DFT results

compound; case; functional; remark; ħΩ (charge +1, +1/0 configuration coordinate) [meV]; reorganisation energy λ for q = 0, starting at the q = +1 equilibrium geometry [eV]; SHR in charge state 0, from the geometry of charge state +1; ħΩ (charge 0, +1/0 configuration coordinate) [meV]
baddeleyite-type hafnia; nearest-neighbor F(O)–Ba(Hf) pair, on the O site with 3 Hf neighbours at a mean 2.08 Å, net spin 0 μB at charge +1 and 1 μB at charge 0; DD-r2SCAN; "one charge is never the lowest (negative U); such values missed their lab check"; 48; 4.17; 130; 31